DFT results

Task: estimate the ωB97M-V//r2SCAN+rVV10 with a CCSD(T) cluster correction result for the reaction O-H* + SiMe3(NMe2) → O-SiMe3* + HNMe2 (first ligand exchange) on dried amorphous SiO2, with strained, exposed Si and 1.4 free OH per nm² (in-plane supercell area 1.45 nm²) (remark: r2SCAN+rVV10 missed its lab check on barriers; one patch of a glass that a learned potential made).
Answer: saddle-point energy relative to the separated reactants -0.47 eV and reverse activation barrier measured from the adsorbed final state 1.11 eV

Task: estimate the r2SCAN+rVV10 result for the reaction HfCp(NMe2)3 → C11H22HfN3* + H* (by C-H scission; HfCp(NMe2)3 = (cyclopentadienyl)tris(dimethylamido)hafnium) at a full inhibitor layer of trichloro(propyl)silane (bound by Si(nPr)Cl3 → SiC3H7Cl* + 2 Cl*; 1.3 per nm²), less one molecule per cell, on bare ruthenium(0001) (in-plane cell area 1.57 nm²) (remark: not checked against measurements; the inhibitors move aside, over an unknown barrier).
Answer: E_TS − E(separated reactants) -3.34 eV, transition-state energy relative to the adsorbed state 0.40 eV, E_TS(inhibited) − E_TS(uninhibited), each at its best site -0.28 eV and reaction energy before product desorption, relative to the separated reactants -4.29 eV

Task: estimate the r2SCAN+rVV10 result for the reaction MoO2Br2 → MoO2Br2* (in which the surface's Si-N bond parts) at a full inhibitor layer of acetic acid (bound by AcOH + NH2* → C2H3O2* + NH3; 4.3 per nm²) on amorphous Si3N4 with 4.3 NH2 and 4.3 NH per nm² (1.16 nm² cell) (remark: not checked against measurements; its edge-sharing tetrahedra may be unusually reactive; one patch of a glass that a learned potential made; the slab has a lower form).
Answer: E_TS − E(separated reactants) -0.08 eV, transition-state energy relative to the adsorbed state 0.90 eV, E_TS(inhibited) − E_TS(uninhibited), each at its best site 0.19 eV and reaction energy before product desorption, relative to the separated reactants -1.10 eV